DFT results

| Formula | Case | Theory | Remark | Result |
|---|---|---|---|---|
| CHC on Al-terminated theta-CuAl2(001) | slab area 1.46 × 10⁻¹⁴ cm² per cell | r2SCAN+rVV10//rev-vdW-DF2 | not checked against measurements; the surface itself rearranges; lies above a mixture of thinner and denser layers in rev-vdW-DF2; may be far too high, as forms that rebuild the surface were set aside; the thin slab's top layer has slid | mean formation energy per adsorbate (6.8 per nm², against CH4(g) and H2(g)) 3.73 eV |
| Mo(111) with an adlayer of F atoms | slab area 1.2 × 10⁻¹⁴ cm² per cell | r2SCAN+rVV10//rev-vdW-DF2 | the surface itself rearranges | mean formation energy per adsorbate (17.5 per nm², against F2(g)) -3.84 eV; mean formation energy per adsorbate (20.0 per nm², against F2(g)) -3.77 eV |
| overlayer of NH on Si-terminated CoSi2(111) | slab area 1.12 × 10⁻¹⁴ cm² per cell | rev-vdW-DF2 | not checked against measurements | mean formation energy per adsorbate (0.9 per nm², against NH3(g) and H2(g)) 0.29 eV |
| C adlayer on the mixed Al/Co-terminated CoAl(110) surface | slab area 0.91 × 10⁻¹⁴ cm² per cell | RPBE//rev-vdW-DF2 | not checked against measurements; the program warned about an electronic state | mean formation energy per adsorbate (8.8 per nm², against CH4(g) and H2(g)) 2.80 eV |
| Ru(10-15) with an adlayer of O atoms | slab area 1.35 × 10⁻¹⁴ cm² per cell | optB88-vdW//rev-vdW-DF2 | the surface itself rearranges | mean formation energy per adsorbate (21.4 per nm², against O2(g)) -1.82 eV |
| overlayer of C2H5 on Al-terminated Al3Ti(110) | slab area 1.4 × 10⁻¹⁴ cm² per cell | RPBE//rev-vdW-DF2 | not checked against measurements | mean formation energy per adsorbate (0.7 per nm², against CH4(g) and H2(g)) 1.68 eV; mean formation energy per adsorbate (2.9 per nm², against CH4(g) and H2(g)) 1.69 eV; mean formation energy per adsorbate (4.3 per nm², against CH4(g) and H2(g)) 1.68 eV; mean formation energy per adsorbate (5.0 per nm², against CH4(g) and H2(g)) 1.80 eV; mean formation energy per adsorbate (5.7 per nm², against CH4(g) and H2(g)) 1.91 eV; mean formation energy per adsorbate (6.4 per nm², against CH4(g) and H2(g)) 2.02 eV |
| SiH3 adlayer on the Si-terminated PtSi(011) surface (axes b < a < c) | slab area 1.58 × 10⁻¹⁴ cm² per cell | rev-vdW-DF2 | not checked against measurements | mean formation energy per adsorbate (0.6 per nm², against SiH4(g) and H2(g)) -0.90 eV; mean formation energy per adsorbate (2.5 per nm², against SiH4(g) and H2(g)) -0.93 eV; mean formation energy per adsorbate (3.8 per nm², against SiH4(g) and H2(g)) -0.90 eV; mean formation energy per adsorbate (5.1 per nm², against SiH4(g) and H2(g)) -0.89 eV; mean formation energy per adsorbate (5.7 per nm², against SiH4(g) and H2(g)) -0.80 eV; mean formation energy per adsorbate (6.3 per nm², against SiH4(g) and H2(g)) -0.72 eV |
| overlayer of NH on Al-terminated NiAl(100) | slab area 1.0 × 10⁻¹⁴ cm² per cell | r2SCAN+rVV10//rev-vdW-DF2 | not checked against measurements; the surface itself rearranges | mean formation energy per adsorbate (6.0 per nm², against NH3(g) and H2(g)) -1.31 eV; mean formation energy per adsorbate (8.0 per nm², against NH3(g) and H2(g)) -1.22 eV; mean formation energy per adsorbate (12.1 per nm², against NH3(g) and H2(g)) -1.10 eV |